Computed values

DD-r2SCAN predicts that P on O's site in bixbyite In2O3 (space group Ia-3) (net spin 1 μB at charge +2 and 0 μB at charge +1) (remark: it has rearranged away from the named sites; one charge is never the lowest (negative U); the host also self-traps holes; such values missed their lab check) has a full width at half maximum of the emission band at 0 K for hole capture at charge +1 of 0.42 eV.
DD-r2SCAN gives an interstitial hydrogen atom neighboring the nitrogen self-interstitial (Hᵢ–Nᵢ) in AlN (aluminum nitride) (lowest formation energy configuration for each q) (remark: not checked against measurements) a defect relaxation volume in charge state +1 at E_F = E_VBM of 12.8 Å³, a relaxation volume (charge state +1, electron reservoir at the CBM) of 19.8 Å³, a dΔE_f/dε for (001) in-plane biaxial strain (positive in tension), q = +1, ε_F = 0 at the VBM of -174 meV/%, a strain derivative of the defect formation energy for uniaxial stress along [100] (tensile strain positive), charge state +1, E_F at the VBM, minimum over defect orientations of -99 meV/% and a max ∂E_form/∂ε for [100] uniaxial stress, tension positive, maximum taken over orientations, charge state q = +1, ε_F = VBM of -3 meV/%.
r2SCAN-D4//ωB97X-D3(BJ) gives the PtBr₃ + Br⁺ + 2e⁻ channel in the electron ionization of gas-phase PtBr₄ (remark: not checked against measurements; a ground state's spin is unsure) a 0 K thermochemical limit for the reaction of 13.73 eV.
PBEsol ΔSCF on r2SCAN geometries gives a substitutional carbon impurity at the silicon site neighboring a substitutional magnesium impurity at the silicon site (C_{Si}–Mg_{Si}) in beta-silicon nitride (charge 0, atom: C with 3 N at 1.32 to 1.42 Å, part of the defect) (remark: such values missed their lab check) a C 1s core-level binding energy shift relative to substitutional C on the Si site in charge state 0 of -1.13 eV.